Formula  Space group  Functional  Energy of formation [eV per atom]  experimental value
SrO2  I4/mmm, tetragonal  revPBE+D3  -1.93  formation enthalpy = -153.6 kcal/mol (298 K)